Simulation summary

| Formula | Space group | System | Theory | Surface formation energy [J m⁻²] |
|---|---|---|---|---|
| cesium hexafluorobromate(V) | #148 | (01-12) slab | r2SCAN meta-GGA | 0.13 |
| CaNi3Zn2 | Cmmm | (221) surface, no spin | r2SCAN meta-GGA | 1.50 |
| Ca2Al3Si | #191 | (0001) slab | r2SCAN meta-GGA | 0.97 |
| AlSiCN | #29 | (110) slab | r2SCAN meta-GGA | 2.52 |
| akimotoite (magnesium metasilicate) | #148 | (10-11) slab | r2SCAN meta-GGA | 1.28 |
| In2AlSb3 | Imm2 | (100) surface | r²SCAN+rVV10 | 0.61 |
| MgZn3O4 | #8 | (11-1) slab | r2SCAN meta-GGA | 1.21 |
| YScSi | #139 | (001) slab | r2SCAN meta-GGA | 0.98 |